Q: What does r2SCAN meta-GGA give for Ba6Ti5S15F (C2221)?
A: The electron m* (∥ b) is 2.3 m₀, the conduction-band effective mass along c is 3.6 m₀ and the a-axis electron effective mass is 6.8 m₀.

Task: estimate the r²SCAN+rVV10 result for monoclinic SrCl$_{2}$·2H$_{2}$O (C2/c).
Answer: m$_{e}$* (5° from [100]) 0.40 m₀, electron effective mass at 5° from c* 0.41 m₀ and electron m* (∥ b) 0.42 m₀

Q: What does r²SCAN+rVV10 give for Rb3Dy3HfSe8 (R-3m)?
A: The electron mass m* in the basal (ab) plane is 0.47 m₀ and the conduction-band effective mass along c is 1.4 m₀.

Q: What does r2SCAN meta-GGA give for Li3InF6 (P21/c)?
A: The m$_{e}$* at 26° from [101] is 0.73 m₀, the m$_{e}$* at 11° from [10$\bar{1}$] is 0.74 m₀ and the electron m* (∥ b) is 0.78 m₀.